the reaction BH2Cl* → BH2* + Cl* on Ru(0001)
functional: harmonic transition-state theory on rev-vdW-DF2
remark: this method missed its lab check on barriers
log10 of the forward rate constant in s⁻¹ at 200 °C: 9.9
log10 of the forward rate constant in s⁻¹ at 300 °C: 10.4
log10 of the forward rate constant in s⁻¹ at 400 °C: 10.8
base-10 logarithm of the per-site reverse rate constant in s⁻¹ at 300 °C and unit coverages: 6.1
common logarithm of the reaction probability per molecule striking the surface from the gas at 300 °C: 0.0

scission of surface-bound CH2CH into surface-bound CH2 and CH on Mo(111)
functional: harmonic transition-state theory on optB88-vdW//rev-vdW-DF2
remark: the same calculation in rev-vdW-DF2 missed its lab check on barriers
log10 of the forward rate constant in s⁻¹ at 200 °C: 6.2
log10 of the forward rate constant in s⁻¹ at 300 °C: 7.4
log10 of the forward rate constant in s⁻¹ at 400 °C: 8.3
base-10 logarithm of the per-site reverse rate constant in s⁻¹ at 300 °C and unit coverages: 4.5